aqueous cleavage of the Si-N bond of SiF3-N(SiH3)2 (a cluster model of silicon nitride) by water (helped by NH4⁺), 3 additional explicit water molecules, 1 M etchant, associative mechanism by r2SCAN-D4/SMD//B3LYP-D4 (remark: this method missed its lab check; the change with temperature is unreliable; ωB97M-V's Si-N barriers are far below those from measured etch rates) → common logarithm of the transition-state theory (TST) rate per bond per second in 1 molar etchant at 80 °C 5.5
H-terminated Ge(111) surface, one H atop each top Ge atom, after I substitution of 0.8 H nm⁻², reaction H(surface) + 1/2 I2(g) → I(surface) + 1/2 H2(g), 1.25 nm² surface cell by HSE06//r2SCAN+rVV10 (remark: r2SCAN+rVV10 missed its lab check on metals) → mean ΔE_rxn from zero up to this coverage -0.90 eV
hydroxyl-covered monoclinic HfO₂(-111) with OH densities of 2.3 nm⁻² (terminal) and 2.3 nm⁻² (bridging), O atom (in CH3O3S; bonded to S) of reacted MeSO3H (split into CH3O3S (on Hf) and H (on O)), θ = 0.76 nm⁻² by HSE06 ΔSCF on r2SCAN+rVV10 geometries (remark: its lab check passed, but had no case like this; other products may be lower) → O 1s XPS peak position on a binding-energy scale zeroed at the adsorbate-free surface's vacuum level and calibrated with one measured line 536.82 eV, O 1s CLS relative to the substrate component 1.62 eV
reaction SiH3Cl* → SiH2Cl* + H* on Si-terminated CoSi2(111) precovered with 5.4 SiCl per nm², surface cell area 1.12 nm² by optB88-vdW//rev-vdW-DF2 (remark: the same calculation in rev-vdW-DF2 missed its lab check on clean surfaces' barriers; DFT didn't follow the whole path; the clean surface's value is doubtful) → ETS(covered) − ETS(clean), both relative to the gas phase 0.22 eV
amorphous In-Ga-Zn oxide (In:Ga:Zn = 5:1:6), O atom (bonded to 1 In and 3 Zn at 1.92 to 2.12 Å), defect-free, quenched sample 4 by r2SCAN with semicore states (remark: such values missed their lab check; a learned potential made the glass) → ¹⁷O quadrupole coupling constant (C_Q) -2.36 MHz
reaction Ni(Me-amd)* → Ni(CH3NC(CH3)NCH2)* + H* on Al/Ni-terminated NiAl(110), Me-amd: N,N'-dimethylacetamidinate by r2SCAN+rVV10//rev-vdW-DF2 (remark: the same calculation in rev-vdW-DF2 missed its lab check) → Ea from the adsorbed reactant 1.04 eV
bare GaN(10-10), surface N atom (bonded to 3 Ga, and to Hf of the adsorbate; level with the adsorbate-free surface's top heavy atom) beside the adsorbed product of the step Hf(NMe2)4 → Hf(NMe2)3* + NMe2*, coverage 1.01 per nm² by r2SCAN ΔSCF on r2SCAN+rVV10 geometries (remark: its lab check passed, but had no case like this; the product may have lower forms) → N 1s XPS peak position on a binding-energy scale zeroed at the adsorbate-free surface's vacuum level and calibrated with one measured line 401.48 eV, N 1s CLS relative to the substrate component -0.31 eV, initial-state term of ΔEB(N 1s) relative to the substrate line -0.37 eV, core-hole screening contribution to the N 1s BE shift relative to the substrate signal 0.06 eV
Al-Ta co-doped m-Hf₀.₅Zr₀.₅O₂ (P21/c), 6.25 cat% Al and 6.25 cat% Ta, polar-phase (001) in-plane lattice, ε∥ = +2%, this phase in its lowest-energy epitaxial orientation, single quasirandom Hf₁₄Zr₁₄Al₂Ta₂O₆₄ supercell by LDA (remark: not checked against measurements) → smallest of the three pseudocubic lattice parameters 5.050 Å, pseudocubic lattice parameter bpc, with apc ≤ bpc ≤ cpc 5.058 Å, largest pseudocubic lattice parameter 5.297 Å
gas-phase dissociation AlBr3(NHMe2) → AlBr3 + HNMe2 by CCSD(T)//ωB97X-D3(BJ) (remark: not checked against measurements) → BDE(0 K) 1.87 eV
N on O's site in amorphous Ga-Zn oxide (Ga:Zn = 1:1), at an O site originally bonded to Ga at 1.84 Å, Ga at 1.86 Å, Zn at 1.94 Å by r2SCAN (remark: a learned potential made the glass; not checked against measurements, and a related check on crystals missed; one site in one model) → charge-state transition level (+/−) referenced to the VBM 0.48 eV
HfO₂ in the P21/c phase with Ce/(total cations) = 12.5% and the dopants filling adjacent cation sheets one at a time perpendicular to the polar cell's a axis, unstrained Hf₂₈Ce₄O₆₄ supercell by HSE06 on r2SCAN+rVV10 geometries (remark: not checked against measurements) → ΔE relative to the polar Pca2_1 phase -49.6 meV per formula unit
CH₂(ad) on a Ru(0001) slab preloaded with 1.9 C5H4Et groups per nm², surface cell area 1.59 nm² by RPBE//rev-vdW-DF2 (remark: the same calculation in rev-vdW-DF2 missed its lab check on clean surfaces) → E_f (vs. CH₄(g), H₂(g)) 1.17 eV
a regular Ge-O bond near the interface of GeO2 on Ge(001), 1.4 Å into the amorphous GeO2 from interface 1, total charge 0, reaction: Ge-O + HF → Ge-F + H-O by HSE06 + transition-state theory with a kT/h prefactor (remark: one path at one site in one model; may include a change elsewhere in the stack; not checked against measurements) → log10 of the ZPE-corrected reverse rate constant in s⁻¹ at 125 °C 5.2, log10 of the ZPE-corrected reverse rate constant in s⁻¹ at 400 °C 8.6
Ta at the Σ11 (113)[1-10] symmetric tilt grain boundary in fcc Ir, substituting for Ir 2.3 Å from the boundary plane, one solute atom per 0.86 nm² by r2SCAN (remark: this method missed its lab check) → ΔE_seg (bulk Ir substitutional reference, negative = exothermic segregation) -0.04 eV
amorphous InGaZnO4 (cooled at 3 K/ps), O atom (bonded to 1 In, 1 Ga and 1 Zn; 2.77 Å from the defect) at an O vacancy holding one H (charge +1; as H on metal; the missing O was bonded to 2 Ga and 1 Zn; nearest metals Ga at 1.7 Å, Zn at 1.8 Å, Ga at 2.1 Å, Zn at 3.6 Å and In at 3.6 Å) by r2SCAN (remark: not checked against measurements; a learned potential made the glass; includes a lasting rearrangement of the glass; without the cell's charged background, about 0.2 eV higher per unit of positive charge; with the core hole its sign may differ) → initial-state contribution to the O 1s binding energy shift from the average over O atoms in the defect-free film -0.24 eV, initial-state ΔBE(O 1s) vs. the same atom without the defect -0.01 eV
pristine (100) surface of TiN, tetrakis(dimethylamido)molybdenum adsorbed on a full inhibitor layer of aniline (bound by aniline → C6H6N* + ½ H2; 4.5 per nm²), less one molecule per cell,, 1.78 nm² slab cell, gas phase at 10 Pa by transition-state theory on rev-vdW-DF2//r2SCAN+rVV10 (remark: not checked against measurements; with estimated vibrations) → lg θeq for molecular adsorption at 250 °C, with no reactions considered -9.1
gas-phase reaction HfCpCl3 + SiH3NHSiH3 → Hf(N(SiH3)2)CpCl2 + HCl, second reactant: a molecular model of an imide bridge; surface modeled: silicon nitride by ωB97X-D3(BJ) → length of the newly formed Hf–N bond in the first product 2.04 Å, MBO of the newly formed Hf–N bond in product 1 0.99, partial atomic charge (Hirshfeld) on Hf in product 1 0.60 e, H-Cl bond length in the second product (bond formed by the reaction) 1.28 Å, Mayer bond order of the second product's new hydrogen–chlorine bond 0.99
silicon (Si), carbon-hydrogen pair (Cᵢ–Hᵢ), charge -1, C1 symmetry, local vibrational mode: the highest of 6, mainly a stretch of C-H by r2SCAN → harmonic wavenumber ν̃ 2926 cm^-1, vibrational wavenumber in the harmonic approximation using a cell with 64 sites and a single k point 2917 cm^-1, harmonic frequency with the defect's H replaced by D 2145 cm^-1, harmonic frequency with ¹³C substituted for ¹²C at the defect C atom 2918 cm^-1
clean W(110) surface, N atom (in C8H23N4Zr; bonded to 2 C and Zr) of reacted Zr(NMe2)4 (split into C8H23N4Zr (on W) and H (on W)), θ = 0.88 nm⁻² by r2SCAN ΔSCF on r2SCAN+rVV10 geometries (remark: its lab check passed, but had no case like this; other products may be lower; the hole is probably overscreened in this small cell; a charge-transfer final state, so the main line may lie higher) → binding energy of the N 1s photoemission line (zero at the Fermi level, calibrated using one measured line) 398.30 eV
the gas-phase dissociation TeCl(OEt) → Te(OEt) + Cl by ωB97M-V//ωB97X-D3(BJ) (remark: not checked against measurements) → BDE(0 K) 2.74 eV
AlCTi₂ in P6₃/mmc, one B atom captured by the Ti monovacancy, B uptake from B₂H₆ with H₂ evolution, at a site bordered by 3 C, counting the cost of creating the vacancy by moving one Ti to its elemental phase by r2SCAN+rVV10 on rescaled r2SCAN geometries (remark: not checked against measurements) → E_sol (no ZPE) 4.08 eV, solution energy including r2SCAN zero-point energy 3.75 eV
a-In–Ga–Zn–O with cation ratio In:Ga:Zn = 4:1:1, Ga atom (bonded to 4 O; 2.53 Å from the defect) at an O vacancy holding two H (charge +2; as one H on metal and a hydroxyl; the missing O was bonded to 3 In and 1 Ga; nearest metals In at 2.2 Å, In at 2.2 Å, In at 2.3 Å, Ga at 2.4 Å and In at 3.1 Å) by r2SCAN (remark: not checked against measurements; a learned potential made the glass; without the cell's charged background, about 0.2 eV higher per unit of positive charge; with the core hole its sign may differ) → initial-state contribution to the Ga 1s binding energy shift from the average over Ga atoms in the defect-free film 0.13 eV, initial-state ΔBE(Ga 1s) vs. the same atom without the defect 0.24 eV
gas-phase reaction FeBr → Fe + Br by r2SCAN-D4//PBE0-D3(BJ) (remark: a ground state's spin is unsure) → bond dissociation energy at 298 K (as an enthalpy) 314.4 kJ mol⁻¹
isolated neutral Mn–Lu atom pair, lowest-lying state found, central collision (b = 0), energy in the centre-of-mass frame by scalar-relativistic r2SCAN (remark: not checked against measurements) → distance of closest approach at 1 eV 1.837 Å, distance of closest approach at 3 eV 1.678 Å, distance of closest approach at 10 eV 1.468 Å, distance of closest approach at 30 eV 1.262 Å, distance of closest approach at 100 eV 1.030 Å, distance of closest approach at 300 eV 0.829 Å
gas-phase dissociative electron attachment e⁻ + BMe2(NCO) → BMe(NCO)⁻ + CH3 by CCSD(T)//ωB97X-D3(BJ) (remark: not checked against measurements) → thermodynamic energy threshold E_thr at 0 K 3.69 eV
splitting of Co(PF₃)₂* into Co(PF₃)* + PF₃* on the mixed cobalt/silicon-terminated CoSi(100) surface by optB88-vdW//rev-vdW-DF2 (remark: this method puts whole depositions too far uphill; a bond is so stretched that an adsorbate may be little more than its pieces) → reaction energy for separately adsorbed reactants and products -0.04 eV
indium zinc oxide (amorphous, 5 In per 1 Zn), In atom (bonded to 5 O at 2.10 to 2.33 Å), defect-free, melt-quenched sample 1 by r2SCAN with semicore states (remark: such values missed their lab check, which had only other elements; a learned potential made the glass) → ¹¹⁵In C_Q -306 MHz
isolated neutral Ne–Cs atom pair, lowest-lying state found, central collision (b = 0), energy in the centre-of-mass frame by scalar-relativistic LDA (remark: not checked against measurements) → distance of closest approach at 1000 eV 0.509 Å
the product complex of the gas-phase reaction Al(CH3CH(CH3)O)(CH3)2 + HOSiH2OSiH2OH → Al(OSiH2OSiH2OH)(CH3)2 + CH3CH(CH3)OH, singlet; second reactant: a molecular model of a pair of neighbouring silanols; surface modeled: silica by PBE0-D3(BJ)//ωB97X-D3(BJ) (remark: not checked against measurements) → enthalpy change from the free reactants at 298 K -160.5 kJ mol⁻¹
SiOCH model surface of methylated a-SiO₂ (2.8 Si-CH₃/nm², 1.4 OH/nm²), RuO4 adsorbed on a full inhibitor layer of octylphosphonic acid (bound by OctPO3H2 + OH* → PC8H18O3* + H2O; 0.7 per nm²), 1.45 nm² supercell by ωB97M-V//r2SCAN+rVV10 (remark: not checked against measurements; one patch of a glass that a learned potential made; the slab may have a lower form) → non-dissociative adsorption energy (negative if bound) -0.49 eV
the gas-phase reaction BMe3 + H2O → BMe2(OH) + CH4 by transition-state theory on CCSD(T)//PBE0-D3(BJ) (remark: not checked against measurements; the barrier from the reactants' complex may be much higher) → log10 of the pseudo-first-order rate constant in s⁻¹ at 100 Pa of co-reactant and 200 °C -8.4, log10 of the pseudo-first-order rate constant in s⁻¹ at 100 Pa of co-reactant and 300 °C -6.5, log10 of the pseudo-first-order rate constant in s⁻¹ at 100 Pa of co-reactant and 400 °C -5.1
the aqueous cleavage of the Sc-O bond of Sc(OH)F(H2O)-OSc(OH)2(H2O) (a cluster model of Sc2O3) by water, 3 further explicit waters, in pure water, hydrolysis by ωB97M-V/C-PCM//B3LYP-D4 (remark: this method missed its lab check; includes the metal's uptake of water; the metal may hold too few waters; forms with a further bridge, which can be much lower, were left out) → free energy of the pre-reaction complex with respect to the isolated reactants at 25 °C -73.9 kJ mol⁻¹, free energy barrier to Sc–O bond breaking measured from the isolated reactants at 25 °C -19.0 kJ mol⁻¹, Gibbs free energy of the product complex relative to the separated reactants at 25 °C -56.7 kJ mol⁻¹